DFT results

Compound & Space group & System & Functional & Remark & Mean electron mass [m_e] \\
\hline
rhombohedral NbTaAg$_{2}$O$_{6}$ & R3, no. 146 & - & HSE06 & - & 0.75 \\
tetragonal CTe$_{2}$ & P4$_{2}$/mnm, no. 136 & - & r²SCAN+D3(BJ) & - & 0.65 \\
rhombohedral Al$_{7}$PAs$_{6}$ & R3m, no. 160 & (0001)-plane biaxial strain: +2% & r²SCAN & - & 0.33 \\
rhombohedral Al$_{7}$P$_{4}$Sb$_{3}$ & R3, no. 146 & (11$\bar{2}$0) biaxial strain, ε$_{∥}$ = -3%, ε$_{⊥}$ = 0 & GGA-PBEsol & - & 0.30 \\
hexagonal YHCl$_{2}$ & P6$_{3}$/mmc, no. 194 & +0.5% [1$\bar{1}$00] uniaxial strain & GLLB-SC & - & 1.47 \\
ScPO4 & Cmcm & - & GGA-PBEsol & - & 1.25 \\
rhombohedral CdLiSeH & R$\bar{3}$m, no. 166 & - & PBEsol+D3(BJ) & - & 0.39 \\
O1-NiO2 & P-3m1 & +1.5% uniaxial strain along [0001] & rVV10 & doubtful: it relaxed to a cell whose proportions differ from the given one's by over 8% & 0.77 \\
monoclinic Zn$_{2}$Si$_{2}$P$_{3}$As & C2, no. 5 & - & HSE06 & - & 0.33 \\
rhombohedral TiMn$_{2}$ZnO$_{6}$ & R3, no. 146 & - & HSE06 & doubtful & 2.49 \\
monoclinic Cd$_{2}$Ge$_{3}$O$_{8}$ & C2/m, no. 12 & uniaxially strained by +2.4% along [100], zero transverse strain & r²SCAN & - & 0.25 \\
monoclinic Sn$_{3}$Si$_{3}$N$_{8}$ & Pm, no. 6 & - & GGA-PBEsol & - & 0.29 \\